{"compound": "freestanding (101)-oriented ZrO2 thin film 8 cation layers thick, cut from the ferroelectric orthorhombic Pca2_1 phase", "system": "biaxially strained by -1.5%, bare surfaces, polar axis [001]", "method": "LDA on r2SCAN+rVV10 geometries", "remark": "not checked against measurements", "ΔE_bulk of the parent crystal at the same strain vs. the strain-free m-phase (P21/c) [meV per cation]": 35.7}